Computed values

According to LDA, a sheet of ZrSnS4 (space group P2/m) (2 layers) (remark: doubtful) has a work function of 6.72 eV.
At the PBE+D3(BJ) level, a two-dimensional structure of Hf3S5Te (space group R3) (1 ML) (remark: doubtful) shows an electron affinity of 4.95 eV.
According to PBEsol, SiC (space group P63/mmc) has a density of states within about 0.2 eV of the Fermi level of 0.118 states/eV per atom.
At the r²SCAN level, a (110)-oriented InP surface (6.3 Å thick film) shows an electron affinity of 4.48 eV. Measurements on the (110) surface of InP (F-43m) find an electron affinity of 4.38 eV (single crystal, (110) face, photoelectric threshold minus gap).
At the optB88-vdW level, a two-dimensional structure of PtSeTe (space group P3m1) (1 ML) (remark: doubtful: it includes the strain energy of another functional's geometry) shows a formation energy of -0.17 eV per atom.
According to PBEsol, HfTi2VO8 (space group P2/m) has a lattice constant a of 4.620 Å, a lattice constant b of 3.001 Å, a lattice constant c of 9.254 Å, a density of 5.865 g/cm³, a mean distance to the nearest neighbour of 1.953 Å and a β of the conventional cell of 90.07 °.
At the LDA level, a (10-10)-oriented Ti3CN2 surface (space group P-3m1) (10.5 Å thick film) shows a density of states within about 0.2 eV of the Fermi level of 0.421 states/eV per atom.
According to r²SCAN, scandium on the strontium site in SrCuSb (space group P63/mmc) (Sc doping level: 25%) has a lattice constant a of 4.475 Å, a lattice constant c of 8.423 Å, a mean distance from the doped site to its 12 nearest neighbours of 3.006 Å and a change in volume per atom of -6.945 %.
At the PBEsol level, a (010)-oriented ordered Sn0.5Ge0.5N surface (space group Ima2) (11.5 Å thick film) shows an ionization potential of 4.51 eV.
At the PET-OMAD-S (machine-learned potential) level, a (010)-oriented PdAuSn8 surface (space group C222) (5.8 Å thick film) shows a surface energy of 0.36 J/m².
At the LDA level, O substituting for N (site 1 of 8) in GeSi5N8 (space group Pm) (12.5% O) shows a net spin moment of the cell of 1 μB and a largest spin moment on one atom of 0.594 μB.
According to HSE03, a neutral nitrogen self-interstitial in ordered In0.5Al0.5N (space group P3m1) (36-atom supercell, +1.5% in-plane biaxial strain, (0001)-oriented in the ordered crystal's frame) has a calculated gap between filled and empty levels of 0.556 eV, a net spin moment of the cell of 1 μB and a largest spin moment on one atom of 0.286 μB.
At the r2SCAN+rVV10 level, a two-dimensional structure of PtS2 (space group P-3m1) (1 ML) shows an ionization potential of 6.67 eV.
At the PBEsol level, a (110)-oriented Fe2CoAl surface (space group P4/mmm) (3.9 Å thick film) shows a calculated band gap of 0.00 eV.
According to PET-OMat-S (machine-learned potential), Ge2Si5C (space group I-4) has a volume of 17.9 Å³ per atom.
At the SevenNet-0 (machine-learned potential) level, a (010)-oriented VW3Si8 surface (space group Immm) (7.9 Å thick film) shows a surface energy of 1.16 J/m².
At the HSE06@PBE level, ordered Ga0.75Al0.25P (space group P3m1) shows a calculated widest gap near the Fermi level of 2.261 eV and a calculated gap between filled and empty levels of 2.261 eV.
According to HSE06@PBE, Cd substituting for Li (site 1 of 2) in Li4NaF5 (space group I4/mmm) (1 in 20) has a calculated widest gap near the Fermi level of 6.190 eV, a calculated gap between filled and empty levels of 1.212 eV, a net spin moment of the cell of 1 μB and a largest spin moment on one atom of 0.243 μB.
According to PET-MAD-S 1.6+D3(BJ) (machine-learned potential), AlIn3P2AsSb (space group Pmm2) has a formation energy of -0.35 eV per atom.
According to PBE+D3(BJ), a neutral In vacancy (site 2 of 3) in In3GaTeSe3 (space group P3m1) (32-atom cell) has a mean outward shift of the defect site's first shell of neighbours of -0.741 Å and a largest shift of a host atom of 1.328 Å.
At the r²SCAN level, a (111)-oriented vacancy-ordered double perovskite Cs2MoCl6 surface (12.2 Å thick film) shows a net magnetic moment of 0.22 μB per atom.
According to PBEsol, a (100) film of KMgBi (about 7 Å thick (on the ordered crystal's own axes), with Hg for the outermost K) has a calculated band gap of 0.00 eV.
At the LDA level, In2AlGaO6 (space group R3) shows a volume of 10.6 Å³ per atom.
According to PBE, IrO2 (space group Pa-3) (remark: doubtful: it includes the strain energy of another functional's geometry) has a formation energy of -0.74 eV per atom. When IrO2 (tetragonal, P42/mnm) is measured, the formation enthalpy is -242 kJ/mol, or -0.836 eV/atom.
At the PBE+D4 level, a (100)-oriented ordered Ga0.8Al0.2As surface (space group I-4) (13.5 Å thick film) (remark: doubtful: it includes the strain energy of another functional's geometry) shows a surface energy of 1.15 J/m².
At the HSEsol level, a neutral vacancy on the cadmium sublattice in a sheet of CdCl2 (+0.8% in-plane biaxial strain, 36-atom supercell) shows a calculated widest gap near the Fermi level of 5.054 eV, a calculated gap between filled and empty levels of 0.202 eV, a net spin moment of the cell of 2 μB and a largest spin moment on one atom of 0.190 μB.
According to PBEsol, ordered Ta0.25Nb0.75P (space group Pmm2) has a formation energy of -1.08 eV per atom.
According to rSCAN, a neutral vacancy on the tungsten sublattice in NbW2Mo (space group C2/m) (calculated in a cell of 32 atoms) has a density of states within about 0.4 eV of the Fermi level of 0.579 states/eV per atom.
According to r2SCAN+rVV10, a (010)-oriented Ta3Mo2 surface (space group Fmmm) (9.2 Å thick film) (remark: doubtful: it includes the strain energy of another functional's geometry) has a surface energy of 2.95 J/m².
At the rev-vdW-DF2 level, a two-dimensional structure of scacchite (MnCl2) (1 ML) (remark: not the ground state) shows a largest spin moment on one atom of 4.437 μB.
According to PBE, a (110)-oriented MgAgAs-type LuAuSn surface (9.3 Å thick film) has a density of states within about 0.2 eV of the Fermi level of 0.389 states/eV per atom.
At the LDA level, Te substituting for Sb (next to 1 Al and 3 In) in In2Al3Sb2As3 (space group Cm) (1 in 6) (remark: doubtful: it includes the strain energy of another functional's geometry) shows a substitution energy of 0.05 eV.